a freestanding Hf$_{0.5}$Zr$_{0.5}$O$_{2}$ membrane with (110) faces and 6 cation layers, derived from the tetragonal P42/nmc polymorph (indexed on a 3.6 × 3.6 × 5.2 Å cell, Hf and Zr in alternate planes, at +1.5% biaxial strain, bare, held to its symmetry) was studied in HSE06 on r²SCAN+rVV10 geometries (remark: not checked against measurements; keeps its phase only while its symmetry is held; the k-mesh can miss a band edge), where its E$_{ea}$ relative to the bulk conduction-band edge (mean of both sides) equals 2.84 eV.
Within HSE06 on r²SCAN+rVV10 geometries, a freestanding ZrO$_{2}$ membrane with (110) faces and 6 cation layers, derived from the tetragonal P42/nmc polymorph (orientation given for a 3.6 × 3.6 × 5.2 Å bulk cell, each surface carrying 2 adsorbed NH$_{3}$ per 26 Å²) (remark: not checked against measurements; it may have no barrier to the lower form; sensitive to the arrangement of H; only metastable; the k-mesh can miss a band edge) is found to have an E$_{ea}$ relative to the bulk conduction-band edge (mean of both sides) of 0.46 eV.
Within one-shot HSE06 on r²SCAN+rVV10 orbitals and geometries, a slab model of the antipolar orthorhombic Pbca HfO$_{2}$ (210) surface (free-standing, 3 cation layers) (indexing cell: 10.0 × 5.2 × 5.0 Å, adsorbates: none) (remark: not checked against measurements; it may have no barrier to the lower form; only metastable; the k-mesh can miss a band edge) is found to have an EA (bulk band edge, higher-vacuum-level surface) of 0.74 eV and an electron affinity from the bulk CBM at the surface with the lower vacuum level of 0.71 eV.